Calculated properties

hexagonal Hf2TiMnAl3 (P6mm, no. 183)
functional: GGA-PBEsol
E_form: -0.3 eV per atom

Nb6AlSn (Pm-3)
functional: HSE06
E_form: -0.2 eV per atom

tetragonal ZnHfN2 (I41/amd, no. 141)
functional: LDA
remark: doubtful: it includes the strain energy of another functional's geometry
E_form: -1.2 eV per atom

cubic Li3Ga (Fm-3m, no. 225)
functional: HSE06
E_form: -0.2 eV per atom

monoclinic HfPtSe2Te2 (Pm, no. 6)
functional: r²SCAN
remark: doubtful: it includes the strain energy of another functional's geometry
E_form: -0.8 eV per atom

ZnRh3 (I4/mmm)
functional: r²SCAN
E_form: -0.2 eV per atom

trigonal InGa5P3Sb3 (P3m1, no. 156)
functional: MACE-MPA-0 (machine-learned potential)
E_form: -0.2 eV per atom

orthorhombic Zr2Pd2LiAg (Amm2, no. 38)
functional: r2SCAN+D3(BJ)-ATM
E_form: -0.4 eV per atom

Na3SH (Pm-3m)
functional: LDA
E_form: -0.8 eV per atom

cubic Ta2WTi (Fm-3m, no. 225)
functional: MS2
E_form: 0.0 eV per atom

monoclinic YAlO3 (yttrium monoaluminate) (P21/m, no. 11)
functional: TPSS
remark: doubtful: it includes the strain energy of another functional's geometry
E_form: -3.4 eV per atom
experiment: YAlO3 (perovskite, Pnma): formation enthalpy -1813.4 kJ/mol (298 K)

tetragonal MgAu2SiSe4 (I-42m, no. 121)
functional: BEEF-vdW
E_form: -0.4 eV per atom

rhombohedral KMg4As3 (R-3m, no. 166)
functional: GGA-PBEsol
E_form: -0.6 eV per atom

akimotoite (magnesium metasilicate) (R-3, no. 148)
functional: GGA-PBEsol
E_form: -2.9 eV per atom
experiment: formation enthalpy -1509 kJ/mol (akimotoite, 298 K)

tetragonal Hf4NiCu (P4/mmm, no. 123)
functional: SevenNet-0 (machine-learned potential)
E_form: -0.2 eV per atom

hexagonal LaCuIn (P63/mmc, no. 194)
functional: MACE-MPA-0 (machine-learned potential)
E_form: -0.3 eV per atom